Calculated properties

Q: What does r²SCAN give for a B<sub>Si</sub>-F<sub>i</sub> pair in silicon (0 charge state, slightly distorted from Cs to C1 symmetry)?
A: The mean F–Si distance over 2 neighbors of the defect F atom in a 64-site cell with one k-point is 1.750 Å, the mean B–Si distance over 2 neighbors of the defect B atom in a 64-site cell with one k-point is 2.043 Å and the total spin magnetic moment is 0 μB.

Q: What does B2GP-PLYP-D3(BJ)//ωB97X-D3(BJ) give for the reaction GeF<sub>3</sub>(OH)(g) + e⁻ → GeF<sub>3</sub>(g) + OH⁻(g) (remark: not checked against measurements)?
A: The thermodynamic threshold energy at 0 K is 2.69 eV.

Task: estimate the r²SCAN result for an In atom (bonded to 5 O; 3.99 Å from the defect) at interstitial H (charge +1; as a hydroxyl; nearest metals Zn at 2.5 Å, In at 2.5 Å, Ga at 2.6 Å, Zn at 2.7 Å and Zn at 3.0 Å) in amorphous InGaZnO_x (In/Ga/Zn molar ratio 5/1/6) (remark: such values missed their lab check, which had only other elements; a learned potential made the glass; includes a lasting rearrangement of the glass).
Answer: ¹¹⁵In nuclear quadrupole coupling constant (C_Q) -222 MHz and η<sub>Q</sub> 0.63

Q: What does DD-RSH-CAM give for the point defect Ta<sub>i</sub> in cubic aluminum phosphide (remark: a lower state may be missing; spin-orbit coupling matters here, and is left out; less sure for a partly filled d or f shell; this method missed its lab check)?
A: The E(2+/+) - E<sub>VBM</sub> is 1.44 eV, the E<sub>CBM</sub> - E(2+/+) is 1.05 eV, the E(+/0) - E<sub>VBM</sub> is 1.94 eV and the E<sub>CBM</sub> - E(+/0) is 0.55 eV.

Task: estimate the r²SCAN+rVV10 result for the reaction Ru(EtCp)(dmpd) → C14H19Ru* + H* (by C-H scission; Ru(EtCp)(dmpd) = (2,4-dimethylpentadienyl)(ethylcyclopentadienyl)ruthenium) at a full inhibitor layer of bis(dimethylamino)dimethylsilane (bound by SiMe2(NMe2)2 → SiC6H17N2* + ½ H2; 1.9 per nm²) on bare Ru(0001) (1.57 nm² cell) (remark: an unconfirmed saddle; the inhibitors move aside, over an unknown barrier).
Answer: d(C–H) of the reacting pair at the TS 1.54 Å, d(H–Ru) of the reacting pair at the TS 1.67 Å and d(C–Ru) of the reacting pair at the TS 2.36 Å

Q: What does RPBE//rev-vdW-DF2 give for CCCH<sub>2</sub>O(ads) → CCCHO(ads) + H(ads) on the Cu(111) surface?
A: The E<sub>a</sub> from the adsorbed reactant is 1.10 eV.

Q: What does r²SCAN+rVV10 on rescaled rev-vdW-DF2 geometries give for interstitial fluorine just below the aluminum-terminated (001) surface of θ-phase CuAl<sub>2</sub> (5.5 F/nm² adlayer (4 per cell), weakest-bound atom placed in its most stable position at most 2.15 Å beneath the surface, all others adsorbed) (remark: the same calculation in rev-vdW-DF2 missed its lab check on pure metals)?
A: The ΔE relative to on-surface F is 1.31 eV.

Q: What does rev-vdW-DF2 with HSE06 band edges give for the point defect In<sub>Cd</sub> in wurtzite cadmium sulfide (atoms exchanged with reservoirs of the pure elements) (remark: not checked against measurements)?
A: The E<sub>form</sub> (E<sub>F</sub> at midgap) is -0.25 eV and the preferred defect charge q with the electron chemical potential at mid-gap is 1 e.